Relaxed structures from a DFT study of HCOOH adsorbed on Ir(211) precovered with 12.8 F per nm²

They can include metastable forms and reference structures, such as a clean host or a free molecule. Learned potentials proposed many of the starting structures, and made any amorphous part.

A slab (CF14H2Ir72O2), relaxed in rev-vdW-DF2 with the first 36 atoms held:
91
Lattice="10.5678 0 0 -2.1136 10.3543 0 0 0 25" pbc="T T F"
Ir 9.511 0.863 6
Ir 7.397 2.589 6
Ir 5.284 4.314 6
Ir 3.17 6.04 6
Ir 1.057 7.766 6
Ir -1.057 9.492 6
Ir 3.523 0 6.788
Ir 1.409 1.726 6.788
Ir -0.705 3.451 6.788
Ir 7.75 5.177 6.788
Ir 5.636 6.903 6.788
Ir 3.523 8.629 6.788
Ir 5.988 0.863 7.575
Ir 3.875 2.589 7.575
Ir 1.761 4.314 7.575
Ir -0.352 6.04 7.575
Ir 8.102 7.766 7.575
Ir 5.988 9.492 7.575
Ir 0 0 8.363
Ir 8.454 1.726 8.363
Ir 6.341 3.451 8.363
Ir 4.227 5.177 8.363
Ir 2.114 6.903 8.363
Ir 0 8.629 8.363
Ir 2.466 0.863 9.151
Ir 0.352 2.589 9.151
Ir 8.806 4.314 9.151
Ir 6.693 6.04 9.151
Ir 4.579 7.766 9.151
Ir 2.466 9.492 9.151
Ir 7.045 0 9.938
Ir 4.932 1.726 9.938
Ir 2.818 3.451 9.938
Ir 0.705 5.177 9.938
Ir -1.409 6.903 9.938
Ir 7.045 8.629 9.938
Ir 9.503 0.853 10.689
Ir 7.385 2.584 10.677
Ir 5.256 4.313 10.704
Ir 3.142 6.016 10.744
Ir 1.045 7.744 10.73
Ir -1.055 9.47 10.704
Ir 1.384 1.718 11.507
Ir 9.851 3.43 11.506
Ir 7.728 5.155 11.493
Ir 5.615 6.897 11.509
Ir 3.522 8.623 11.508
Ir 1.385 10.343 11.507
Ir 5.982 0.88 12.296
Ir 3.85 2.594 12.319
Ir -0.349 6 12.343
Ir 8.079 7.768 12.267
Ir 1.736 4.328 12.407
Ir 6.002 9.516 12.362
Ir 8.44 1.72 13.008
Ir 6.319 3.45 13.012
Ir -2.112 10.35 13.038
Ir 4.261 5.233 13.058
Ir 2.17 6.975 13.073
Ir 0.037 8.665 13.055
Ir 2.429 0.873 13.794
Ir 0.305 2.564 13.823
Ir 8.755 4.273 13.797
Ir 6.709 6.029 13.784
Ir 4.629 7.827 13.808
Ir 2.498 9.542 13.785
Ir 4.973 1.794 14.545
Ir 9.065 6.818 14.523
Ir 7.044 0.184 14.588
Ir 2.794 3.305 14.613
Ir 7.182 8.615 14.575
Ir 0.484 5.062 14.707
F 3.997 4.943 15.109
F 1.854 6.603 15.103
F -0.159 8.275 15.127
F 2.081 0.432 15.637
F 8.221 3.692 15.587
F 6.384 5.623 15.642
F -0.125 2.04 15.707
F 4.398 7.556 15.697
F 2.263 9.249 15.671
F 6.426 10.012 15.926
F 6.244 1.108 16.211
F 3.927 2.457 16.212
F 1.73 4.095 16.186
F 8.009 7.72 16.226
O -0.352 5.559 16.597
H -0.387 3.03 16.817
C -0.669 4.821 17.571
O -0.625 3.551 17.673
H -1.02 5.344 18.474

A slab (CF14H2Ir72O2), relaxed in rev-vdW-DF2 with the first 36 atoms held:
91
Lattice="10.5678 0 0 -2.1136 10.3543 0 0 0 25" pbc="T T F"
Ir 9.511 0.863 6
Ir 7.397 2.589 6
Ir 5.284 4.314 6
Ir 3.17 6.04 6
Ir 1.057 7.766 6
Ir -1.057 9.492 6
Ir 3.523 0 6.788
Ir 1.409 1.726 6.788
Ir -0.705 3.451 6.788
Ir 7.75 5.177 6.788
Ir 5.636 6.903 6.788
Ir 3.523 8.629 6.788
Ir 5.988 0.863 7.575
Ir 3.875 2.589 7.575
Ir 1.761 4.314 7.575
Ir -0.352 6.04 7.575
Ir 8.102 7.766 7.575
Ir 5.988 9.492 7.575
Ir 0 0 8.363
Ir 8.454 1.726 8.363
Ir 6.341 3.451 8.363
Ir 4.227 5.177 8.363
Ir 2.114 6.903 8.363
Ir 0 8.629 8.363
Ir 2.466 0.863 9.151
Ir 0.352 2.589 9.151
Ir 8.806 4.314 9.151
Ir 6.693 6.04 9.151
Ir 4.579 7.766 9.151
Ir 2.466 9.492 9.151
Ir 7.045 0 9.938
Ir 4.932 1.726 9.938
Ir 2.818 3.451 9.938
Ir 0.705 5.177 9.938
Ir -1.409 6.903 9.938
Ir 7.045 8.629 9.938
Ir 9.495 0.853 10.687
Ir 7.372 2.581 10.706
Ir 5.267 4.299 10.728
Ir 3.156 6.019 10.739
Ir 1.059 7.741 10.708
Ir -1.061 9.479 10.675
Ir 1.379 1.707 11.501
Ir 9.854 3.428 11.504
Ir 7.741 5.151 11.508
Ir 5.63 6.902 11.506
Ir 3.52 8.623 11.514
Ir 1.385 10.331 11.498
Ir 5.973 0.858 12.306
Ir 3.821 2.596 12.294
Ir -0.342 6.024 12.331
Ir 8.118 7.758 12.287
Ir 1.759 4.303 12.381
Ir 5.995 9.523 12.368
Ir 8.44 1.73 13.035
Ir -0.002 8.611 13.017
Ir 8.443 10.337 12.993
Ir 6.367 3.488 13.06
Ir 4.285 5.249 13.066
Ir 2.161 6.961 13.063
Ir 2.419 0.816 13.792
Ir 0.324 2.541 13.81
Ir 8.824 4.283 13.8
Ir 6.734 6.083 13.782
Ir 4.623 7.832 13.814
Ir 2.455 9.522 13.799
Ir 4.817 1.656 14.528
Ir 6.979 0.141 14.632
Ir 2.73 3.257 14.635
Ir 0.587 5.089 14.626
Ir -1.359 6.949 14.554
Ir 7.241 8.648 14.568
F 6.089 3.175 15.137
F 3.995 4.868 15.097
F 1.939 6.614 15.113
F 1.964 0.23 15.582
F -0.114 2.012 15.613
F 8.475 3.873 15.648
F 6.473 5.758 15.66
F 2.121 9.127 15.677
F 4.406 7.486 15.765
F 6.577 10.139 15.814
F 3.773 2.268 16.234
F 1.602 4.13 16.185
F -0.445 6.075 16.202
F 8.181 7.962 16.236
O 6.351 0.565 16.578
H 4.17 8.42 16.871
C 4.033 10.229 17.612
O 4.049 8.96 17.743
H 5.93 0.434 18.534

A slab (CF14H2Ir72O2), relaxed in rev-vdW-DF2 with the first 36 atoms held:
91
Lattice="10.5678 0 0 -2.1136 10.3543 0 0 0 25" pbc="T T F"
Ir 9.511 0.863 6
Ir 7.397 2.589 6
Ir 5.284 4.314 6
Ir 3.17 6.04 6
Ir 1.057 7.766 6
Ir -1.057 9.492 6
Ir 3.523 0 6.788
Ir 1.409 1.726 6.788
Ir -0.705 3.451 6.788
Ir 7.75 5.177 6.788
Ir 5.636 6.903 6.788
Ir 3.523 8.629 6.788
Ir 5.988 0.863 7.575
Ir 3.875 2.589 7.575
Ir 1.761 4.314 7.575
Ir -0.352 6.04 7.575
Ir 8.102 7.766 7.575
Ir 5.988 9.492 7.575
Ir 0 0 8.363
Ir 8.454 1.726 8.363
Ir 6.341 3.451 8.363
Ir 4.227 5.177 8.363
Ir 2.114 6.903 8.363
Ir 0 8.629 8.363
Ir 2.466 0.863 9.151
Ir 0.352 2.589 9.151
Ir 8.806 4.314 9.151
Ir 6.693 6.04 9.151
Ir 4.579 7.766 9.151
Ir 2.466 9.492 9.151
Ir 7.045 0 9.938
Ir 4.932 1.726 9.938
Ir 2.818 3.451 9.938
Ir 0.705 5.177 9.938
Ir -1.409 6.903 9.938
Ir 7.045 8.629 9.938
Ir 9.503 0.85 10.733
Ir 7.389 2.575 10.732
Ir 5.283 4.29 10.705
Ir 3.159 6.024 10.692
Ir 1.046 7.756 10.68
Ir -1.081 9.484 10.704
Ir 1.402 1.713 11.521
Ir -0.698 3.446 11.517
Ir 7.737 5.16 11.51
Ir 5.61 6.886 11.494
Ir 3.503 8.599 11.495
Ir 1.387 10.325 11.501
Ir 5.999 0.825 12.301
Ir 3.872 2.566 12.309
Ir -0.358 6.042 12.304
Ir 8.07 7.781 12.296
Ir 5.95 9.493 12.297
Ir 1.781 4.314 12.353
Ir 4.236 5.154 13.023
Ir 2.08 6.877 13.002
Ir -0.02 8.611 13.019
Ir 0.044 0.041 13.075
Ir 8.508 1.796 13.067
Ir 6.366 3.49 13.059
Ir 2.502 0.856 13.809
Ir 0.399 2.625 13.816
Ir 8.85 4.385 13.805
Ir 6.679 6.072 13.797
Ir 4.546 7.727 13.794
Ir 2.435 9.428 13.797
Ir 4.871 1.594 14.55
Ir -1.414 6.989 14.539
Ir 2.99 3.433 14.617
Ir 0.68 5.331 14.619
Ir 6.972 8.539 14.556
Ir 4.785 10.189 14.644
F 8.195 1.409 15.097
F 6.091 3.163 15.137
F 8.236 10.041 15.164
F 2.169 0.398 15.646
F 2.537 5.2 15.594
F 4.16 7.228 15.615
F 1.962 8.854 15.584
F 0.11 2.267 15.67
F 8.486 3.996 15.655
F 6.364 5.676 15.731
F 5.729 0.685 16.215
F 5.915 9.191 16.202
F 3.223 2.892 16.441
F 0.205 5.097 16.456
O -1.248 7.38 16.534
H 7.395 5.795 16.827
C 8.872 6.837 17.58
O 7.904 6.011 17.692
H -1.212 7.121 18.525
